First-principles data

Q: What does r²SCAN+D3(BJ) give for orthorhombic YSeCl (space group Pmmn)?
A: The median optical excitation energy is 6.633 eV.

Task: estimate the OFR2 result for monoclinic ordered In0.1Ga0.1Al0.8As0.4Sb0.6 (space group Pm).
Answer: median optical excitation energy 3.774 eV